{"formula": "SiC", "sg": "F4̄3m", "case": "1/2[11̄0](111) slip, shuffle set, 3% compressive strain normal to the slip plane, including work against the constant normal stress", "xc": "HSE06 on r2SCAN geometries", "remark": "not checked against measurements", "unstable stacking fault energy (also relaxed sideways) [mJ/m²]": 3831}